ZrLa3Cs3Se8 in R-3m, rhombohedral; r2SCAN+rVV10; number of 4p electrons per selenium atom in filled states 4.8; normalized first moment of the occupied Se 4p projected density of states about the VBM -1.28 eV
La2NHTe in I-4m2, tetragonal; r²SCAN; number of 5d electrons per lanthanum atom in filled states 1.7; normalized first moment of the occupied La 5d projected density of states about the VBM -2.27 eV; number of 4f electrons per lanthanum atom in filled states 0.2; normalized first moment of the occupied La 4f projected density of states about the VBM -1.20 eV; number of 2p electrons per nitrogen atom in filled states 3.9; normalized first moment of the occupied N 2p projected density of states about the VBM -1.16 eV